DFT results

HSE run on O-deficient site (V_O) with added N close to the a-Al2O3/a-InGaZn4O7 interface, depth in a-Al2O3 = 1.9 Å, relative to interface 1 (remark: one site in one model; not checked against measurements) finished: binding energy of N relative to a free N atom (positive if bound), charge state 0 before and after binding = 5.46 eV
HISS run on O-deficient site (V_O) with added N close to the a-HfO2/a-InGaZn4O7 interface, depth in a-HfO2 = 0.2 Å, relative to interface 1 (remark: one site in one model; not checked against measurements) finished: binding energy of N relative to a free N atom (positive if bound), charge state 0 before and after binding = 5.63 eV
HSE run on O-deficient site (V_O) with added N close to the a-Al2O3/a-InGaZnO4 interface, depth in a-InGaZnO4 = 1.6 Å, relative to interface 2 (remark: one site in one model; includes a wider rearrangement of the stack; a lower structure may be missing; an unsure charge correction; not checked against measurements) finished: N binding energy with EF at the valence band edge of a-InGaZnO4 (free-atom reference, positive = bound) = 4.44 eV, binding energy Eb referenced to an isolated N atom, positive for a bound state, for the Fermi level at the middle of the amorphous InGaZnO4 band gap = 2.04 eV
HISS run on N-decorated O vacancy near the interface of amorphous SiO2 on amorphous InGaZnO4 (interface model 2), depth in a-InGaZnO4 = 0.5 Å, relative to interface 2 (remark: one site in one model; not checked against measurements) finished: binding energy of N relative to a free N atom (positive if bound), charge state +1 before and after binding = 4.48 eV, binding energy of N relative to a free N atom (positive if bound), charge state 0 before and after binding = 4.87 eV
HSE run on O-deficient site (V_O) with added N close to the a-Al2O3/a-InGa3Zn2O8 interface, depth in a-Al2O3 = 0.7 Å, relative to interface 1 (remark: one site in one model; a lower structure may be missing; includes a wider rearrangement of the stack; not checked against measurements) finished: binding energy of N relative to a free N atom (positive if bound), charge state +2 before and after binding = 1.24 eV, binding energy Eb referenced to an isolated N atom, positive for a bound state, for the Fermi level at the middle of the amorphous InGa3Zn2O8 band gap = 1.62 eV
HSE run on O-deficient site (V_O) with added N close to the a-HfO2/a-InGa3Zn2O8 interface, depth in a-InGa3Zn2O8 = 0.7 Å, relative to interface 1 (remark: one site in one model; not checked against measurements) finished: binding energy of N relative to a free N atom (positive if bound), charge state 0 before and after binding = 3.47 eV
r²SCAN run on O-deficient site (V_O) with added N close to the a-Al2O3/a-In3GaZn2O8 interface, depth in a-In3GaZn2O8 = 0.4 Å, relative to interface 1 (remark: one site in one model; not checked against measurements) finished: binding energy of N relative to a free N atom (positive if bound), charge state +1 before and after binding = 3.03 eV, binding energy of N relative to a free N atom (positive if bound), charge state 0 before and after binding = 3.93 eV
r²SCAN run on O-deficient site (V_O) with added N close to the a-Al2O3/a-SiO2 interface, depth in a-Al2O3 = 1.2 Å, relative to interface 1 (remark: one site in one model; includes a wider rearrangement of the stack; not checked against measurements) finished: binding energy of N relative to a free N atom (positive if bound), charge state +1 before and after binding = 4.65 eV